Compound & Case & Functional & Remark & Result \\
\hline
Pca2₁ Hf0.5Zr0.5O2 with Sr on 6.25% and Nb on 12.5% of the cation sites & stress-free, one quasi-random Hf13Zr13Nb4Sr2O64 cell, single domain, axis 1 the long one and 3 along the polarization as counted from fluorite & DFT-LDA & not checked against measurements & e33 piezoelectric coefficient -1.27 C/m²; e31 piezoelectric coefficient -1.42 C/m²; e32 piezoelectric coefficient -1.88 C/m²; e15 piezoelectric coefficient -0.04 C/m²; e24 piezoelectric coefficient 1.04 C/m² \\
charge-compensated Y/Si co-doped polar orthorhombic ZrO2 (Pca2_1) with Y on 12.5% and Si on 6.25% of cation sites and vacancies on 3.12% of O sites & stress-free, one quasi-random Zr26Y4Si2O62 cell, single domain, axis 1 the long one and 3 along the polarization as counted from fluorite & r²SCAN+rVV10 & not checked against measurements & e33 piezoelectric coefficient -0.66 C/m²; e31 piezoelectric coefficient 0.57 C/m²; e32 piezoelectric coefficient -0.82 C/m²; e15 piezoelectric coefficient 0.17 C/m²; e24 piezoelectric coefficient 0.87 C/m² \\
Pca2₁ Hf0.25Zr0.75O2 with 6.25% Sr on cation sites, compensated by vacancies on 3.12% of O sites & stress-free, one quasi-random Zr23Hf7Sr2O62 cell, single domain, axis 1 the long one and 3 along the polarization as counted from fluorite & r²SCAN+rVV10 & not checked against measurements & e33 piezoelectric coefficient -1.55 C/m²; e31 piezoelectric coefficient -1.25 C/m²; e32 piezoelectric coefficient -1.98 C/m²; e15 piezoelectric coefficient -0.29 C/m²; e24 piezoelectric coefficient 0.54 C/m² \\
Mg/Hf co-substituted wurtzite-type AlN with cation fractions x_Mg = 25% and x_Hf = 25% and the dopants successively filling adjacent cation planes normal to [0001] & stress-free, Al24Mg12Hf12N48 cell, single domain & r2SCAN meta-GGA & not checked against measurements & e33 piezoelectric coefficient 1.43 C/m²; e31 piezoelectric coefficient -0.47 C/m²; e15 piezoelectric coefficient -0.39 C/m²; piezoelectric stress constant e31,f of a clamped thin film -1.15 C/m² \\
Pca2₁ ZrO2 with 12.5% Sc on cation sites, compensated by vacancies on 3.12% of O sites & (001) film at +2% biaxial strain, one quasi-random Zr28Sc4O62 cell, single domain, axis 1 the long one and 3 along the polarization as counted from fluorite & r²SCAN+rVV10 & not checked against measurements; the polar phase is strongly distorted & e33 piezoelectric coefficient -1.53 C/m²; e31 piezoelectric coefficient -1.72 C/m²; e32 piezoelectric coefficient -1.72 C/m²; e15 piezoelectric coefficient -0.26 C/m²; e24 piezoelectric coefficient 0.52 C/m² \\
orthorhombic Pca2_1 ZrO2:Mg (3.12% of cation sites) with compensating vacancies on 1.56% and additional uncompensated vacancies on 3.12% of the O sites & stress-free, one quasi-random Zr31MgO61 cell, single domain, axis 1 the long one and 3 along the polarization as counted from fluorite & HSE06 hybrid DFT & not checked against measurements; functionals disagree widely & e33 piezoelectric coefficient -1.08 C/m² \\
polar orthorhombic (Pca21) ZrO2 with Sr on 6.25% of the cation sites and Nb on 12.5% of the cation sites & stress-free, one quasi-random Zr26Nb4Sr2O64 cell, single domain, axis 1 the long one and 3 along the polarization as counted from fluorite & r²SCAN+rVV10 & not checked against measurements & e33 piezoelectric coefficient -1.45 C/m²; e31 piezoelectric coefficient -2.36 C/m²; e32 piezoelectric coefficient -2.42 C/m²; e15 piezoelectric coefficient -0.17 C/m²; e24 piezoelectric coefficient 1.04 C/m² \\
Pca2₁ HfO2 with 6.25% Ba on cation sites, compensated by vacancies on 3.12% of O sites & (001) film at -2% biaxial strain, one quasi-random Hf30Ba2O62 cell, single domain, axis 1 the long one and 3 along the polarization as counted from fluorite & r²SCAN+rVV10 & not checked against measurements & e33 piezoelectric coefficient -0.95 C/m²; e31 piezoelectric coefficient -0.93 C/m²; e32 piezoelectric coefficient -1.78 C/m²; e15 piezoelectric coefficient -0.10 C/m²; e24 piezoelectric coefficient 0.55 C/m² \\
Na/B co-substituted wurtzite ZnO with cation-site fractions of 25% Na and 25% B & stress-free, one quasi-random Zn24Na12B12O48 cell, single domain & r²SCAN+rVV10 & not checked against measurements & e33 piezoelectric coefficient 1.05 C/m²; e31 piezoelectric coefficient -0.32 C/m²; e15 piezoelectric coefficient -0.37 C/m²; piezoelectric stress constant e31,f of a clamped thin film -0.97 C/m² \\
V- and N-doped o-ZrO2 (Pca2₁), V on 6.25% of cation sites and N on 3.12% of anion sites & stress-free, one quasi-random Zr30V2O62N2 cell, single domain, axis 1 the long one and 3 along the polarization as counted from fluorite & r2SCAN meta-GGA & not checked against measurements; functionals disagree widely & e33 piezoelectric coefficient -1.59 C/m² \\
Pca2₁ Hf0.5Zr0.5O2 with Si on 3.12% and Ce on 3.12% of the cation sites & stress-free, one quasi-random Hf15Zr15SiCeO64 cell, single domain, axis 1 the long one and 3 along the polarization as counted from fluorite & r²SCAN+rVV10 & not checked against measurements & e33 piezoelectric coefficient -1.37 C/m²; e31 piezoelectric coefficient -1.48 C/m²; e32 piezoelectric coefficient -1.61 C/m²; e15 piezoelectric coefficient -0.15 C/m²; e24 piezoelectric coefficient 0.74 C/m² \\
wurtzite Zn0.67Mg0.33O with Sc on 12.5% of the cation sites and compensating vacancies on 6.25% of the cation sites & stress-free, one quasi-random Zn23Mg16Sc6O48 cell, single domain & r²SCAN+rVV10 & not checked against measurements; functionals disagree widely & e33 piezoelectric coefficient 2.83 C/m² \\